SiO2/Si(001) stack (structure 2), Si atom (bonded to 1 O at 1.65 Å and 3 Si at 2.33 to 2.50 Å; 2.5 Å from the defect's centre; 2.4 Å into the Si from the interface) at interstitial H (charge -1; at the interface) in a stack | PBEsol ΔSCF on HSE06 geometries (remark: atoms' shifts narrowly missed their lab check; one small model of the interface; the frozen core made Si's shifts 12% too large in test molecules) | Si 2p CLS vs. the average BE inside defect-free Si: -0.18 eV | Si 2p initial-state shift with respect to the average binding energy in the interior of the silicon without the defect: -0.37 eV | contribution of final-state effects to ΔEB(Si 2p), measured from the mean EB inside the Si without the defect: 0.19 eV